First-principles data

BaAg2PbSSe3 (Cm, #8), with the lattice vectors of BaAg2GeSSe3 by r2SCAN => mean distance to the closest neighbouring atom 2.637 angstrom, average nearest-neighbor distance at the 4-coordinate Pb site 2.839 angstrom
CoNi2Ge4 (C2/m, #12), with the lattice vectors of CoPt2Ge4 by r2SCAN => mean distance to the closest neighbouring atom 2.443 angstrom, average nearest-neighbor distance at the 9-coordinate Ni site 2.644 angstrom
La3CuGeS7 (P6_3, #173), with the lattice vectors of La3CuPbS7 by PBEsol => mean distance to the closest neighbouring atom 2.385 angstrom, average nearest-neighbor distance at the 4-coordinate Ge site 2.234 angstrom
CdZn3Se3Te (R3m, #160), with the lattice vectors of MgZn3Se3Te by r2SCAN => mean distance to the closest neighbouring atom 2.472 angstrom, average nearest-neighbor distance at the 4-coordinate Cd site 2.648 angstrom
Ag7Pd2 (I4/mmm, #139), with the lattice vectors of Ag7Cu2 by r2SCAN => mean distance to the closest neighbouring atom 2.803 angstrom, average nearest-neighbor distance at the 12-coordinate Pd site 2.805 angstrom
orthorhombic perovskite BTO, +3% shear, axes [010] and [100] by HSE06 => mean distance to the closest neighbouring atom 2.045 angstrom, d_min(Ba–first shell) 2.750 angstrom, longest Ba bond length in the first coordination shell 2.995 angstrom
FePt3B4 (Pmm2), on the lattice of FeNi3B4 by PBEsol => mean distance to the closest neighbouring atom 1.914 angstrom, average nearest-neighbor distance at the 7-coordinate Pt site 2.159 angstrom
CsKNaYCl6 (F-43m, #216), with the lattice vectors of CsRbNaYCl6 by r2SCAN => mean distance to the closest neighbouring atom 2.861 angstrom, average nearest-neighbor distance at the 12-coordinate K site 3.773 angstrom
LaLu5IrSe2 (Amm2, #38), with the lattice vectors of LaLu5IrTe2 by r2SCAN => mean distance to the closest neighbouring atom 2.927 angstrom, average nearest-neighbor distance at the 9-coordinate Se site 3.214 angstrom
InGe2Te3 (Immm, #71), (001) biaxial strain, ε∥ = +3%, ε⊥ = 0 by r2SCAN => mean distance to the closest neighbouring atom 3.038 angstrom, d_min(Ge–first shell) 3.010 angstrom, longest Ge bond length in the first coordination shell 3.104 angstrom
Fe2Rh3Pt2 (C2/m, #12), with the lattice vectors of Ir2Rh3Pt2 by r2SCAN => mean distance to the closest neighbouring atom 2.670 angstrom, average nearest-neighbor distance at the 12-coordinate Fe site 2.719 angstrom
YSc4Ir5 (P4/mmm, #123), (001) biaxial strain, ε∥ = +2.4%, ε⊥ = 0 by r2SCAN => mean distance to the closest neighbouring atom 2.836 angstrom
Sr2AlNbO6 (Fm-3m), +3.6% uniaxial strain along [111], other dimensions held by HSE06 => mean distance to the closest neighbouring atom 2.109 angstrom, d_min(Sr–first shell) 2.747 angstrom, longest Sr bond length in the first coordination shell 2.831 angstrom
AuCu3-type YTl3 (Pm-3m), on the lattice of UTl3 by PBEsol => mean distance to the closest neighbouring atom 3.291 angstrom, average nearest-neighbor distance at the 12-coordinate Y site 3.291 angstrom
B2 IrAl (Pm-3m), +3% uniaxial strain along [110], other dimensions held by r2SCAN => mean distance to the closest neighbouring atom 2.593 angstrom, d_min(Ir–first shell) 2.593 angstrom, longest Ir bond length in the first coordination shell 2.645 angstrom
Fe2B (I4/mcm), +2.4% biaxial strain in the (001) plane, other dimensions held by PBEsol => mean distance to the closest neighbouring atom 2.140 angstrom, d_min(B–first shell) 2.079 angstrom, longest B bond length in the first coordination shell 2.171 angstrom
ordered Sn0.2Ge0.8S (Immm, #71), with the lattice vectors of SnGe4Se5 by r2SCAN => mean distance to the closest neighbouring atom 2.708 angstrom, average nearest-neighbor distance at the 6-coordinate S site 2.856 angstrom
BaSrBi4O12 (C2/m, #12), (001) biaxial strain, ε∥ = +1.6%, ε⊥ = 0 by r2SCAN => mean distance to the closest neighbouring atom 2.186 angstrom, d_min(Bi–first shell) 2.119 angstrom, longest Bi bond length in the first coordination shell 2.154 angstrom
Pt7Pd (Fm-3m, #225), (001) biaxial strain, ε∥ = +2.25%, ε⊥ = 0 by r2SCAN => mean distance to the closest neighbouring atom 2.816 angstrom, d_min(Pt–first shell) 2.816 angstrom, longest Pt bond length in the first coordination shell 2.847 angstrom
PbSn2CdTe4 (Pmm2, #25), with the lattice vectors of PbSn2ZnTe4 by r2SCAN => mean distance to the closest neighbouring atom 3.097 angstrom, average nearest-neighbor distance at the 2-coordinate Cd site 2.993 angstrom
Ag4Bi (C2/m, #12), with the lattice vectors of Ag4Sn by r2SCAN => mean distance to the closest neighbouring atom 2.849 angstrom, average nearest-neighbor distance at the 12-coordinate Bi site 2.989 angstrom
Ti2Ta5 (I4/mmm, #139), (100) biaxial strain, ε∥ = -3.6%, ε⊥ = 0 by r2SCAN => mean distance to the closest neighbouring atom 2.775 angstrom, d_min(Ti–first shell) 2.755 angstrom, longest Ti bond length in the first coordination shell 3.313 angstrom
Ti3Ni3Si2Ge (P-6, #174), with the lattice vectors of Ti3Pd3Si2Ge by r2SCAN => mean distance to the closest neighbouring atom 2.528 angstrom, average nearest-neighbor distance at the 4-coordinate Ni site 2.471 angstrom
Ba2CaRu3O9 (R-3m, #166), with the lattice vectors of Ba2SrRu3O9 by r2SCAN => mean distance to the closest neighbouring atom 2.155 angstrom, average nearest-neighbor distance at the 12-coordinate Ca site 2.862 angstrom
L12 TiCo3 (Pm-3m), -0.75% uniaxial strain along [111] by PBEsol => mean distance to the closest neighbouring atom 2.491 angstrom, d_min(Ti–first shell) 2.491 angstrom
ordered Ta0.8Nb0.2Mo (P4/mmm, #123), +2.25% shear, axes [100] and [001] by r2SCAN => mean distance to the closest neighbouring atom 2.766 angstrom, d_min(Nb–first shell) 2.763 angstrom, longest Nb bond length in the first coordination shell 2.809 angstrom
LaPt4Si (Cmmm), on the lattice of LaNi4Si by PBEsol => mean distance to the closest neighbouring atom 2.453 angstrom, mean radius of the first coordination shell around the platinum site 2.585 angstrom
kesterite Cu2ZnGeTe4, under uniaxial strain of +1.5% in the [001] direction, other dimensions fixed by r2SCAN => mean distance to the closest neighbouring atom 2.593 angstrom, d_min(Te–first shell) 2.568 angstrom, longest Te bond length in the first coordination shell 2.658 angstrom
SrFe2O6 (P6_3/mcm, #193), with the lattice vectors of SrRu2O6 by r2SCAN => mean distance to the closest neighbouring atom 1.979 angstrom, average nearest-neighbor distance at the 6-coordinate Fe site 1.901 angstrom
Nb4Al (Fmmm), +1.5% uniaxial strain along [001], other dimensions held by r2SCAN => mean distance to the closest neighbouring atom 2.797 angstrom, d_min(Nb–first shell) 2.797 angstrom, longest Nb bond length in the first coordination shell 3.405 angstrom
CoPt2Pd (P4/mmm, #123), AFM ↑↓↑↓ by PBEsol => mean distance to the closest neighbouring atom 2.622 angstrom
Co5PdAl6 (Cmmm, #65), under uniaxial strain of +1.5% in the [010] direction, other dimensions fixed by PBEsol => mean distance to the closest neighbouring atom 2.461 angstrom, d_min(Al–first shell) 2.439 angstrom, longest Al bond length in the first coordination shell 3.031 angstrom